We ran PBE0 on an O interstitial neighboring an O interstitial (O_i–O_i) in monoclinic Ga2O3 and found that its metastable transition level above valence band (+2/+1) is 1.73 eV and its metastable transition level above valence band (+1/0) is 1.72 eV.
When As substituting for S (AsS) in Ag3PS4 (space group Pmn2_1) (4b (0.22, 0.66, 0.57)) is calculated with r2SCAN with HSE06 band edges (remark: further charges may be stable), the transition level above valence band (0/-1) is 1.12 eV and the transition level below conduction band (0/-1) is 1.12 eV.